According to DFT-r2SCAN, SnSi2 (C2/m) has a mass per unit volume of 3.956 g cm⁻³, an average nearest-neighbor distance ⟨dNN⟩ of 2.429 Å, a unit cell dimension a of 13.54 Å, a lattice parameter b of 4.103 Å, a unit-cell edge length c of 5.837 Å and an angle β between the conventional lattice vectors a and c of 115.1 °.
At the PET-OMat-S (machine-learned potential) level, SnNiLa (P63/mmc) shows a B0 of 63 GPa.
At the DFT-HSE06 level, Au3Mg3Ge (R-3m) shows a calculated energy band gap of 0.00 eV.
At the DFT-PBEsol level, Li5LuF8 (I-4m2) shows a lowest zone-center optical phonon frequency (negative if imaginary) of 73.39 1/cm, an average ε∞ of 2.243, an orientationally averaged refractive index in the long-wavelength limit of 1.498 and an extraordinary minus ordinary refractive index of 0.002.